Computed values

compound  system  functional  remark  log10 of the reaction probability per collision from the gas (300 °C, if the layer doesn't block it)
elementary step N2O* → NO* + N* on C2H5-covered Ru(0001) with 4.9 preadsorbed C2H5 per nm²  cell cross-section 1.02 nm^2  harmonic transition-state theory on optB88-vdW//rev-vdW-DF2  the same calculation in rev-vdW-DF2 missed its lab check on clean surfaces' barriers; the layer has a lower arrangement that the search missed; the layer rearranges into a higher form than its reference, and a lower one may exist; the search may have missed a lower arrangement of the layer; any barrier to entering the layer is left out  0.0